{"compound": "MnBi2Te4", "system": "sheet, two layers, parallel, Te over a deeper Te", "method": "LDA", "net magnetic moment [μB/atom]": 0.71}
{"compound": "full-Heusler Co₂FeGe", "method": "r²SCAN", "net magnetic moment [μB/atom]": 1.50, "experiment": "saturation moment per atom = 1.39 μB (at 4.2 or 5 K)"}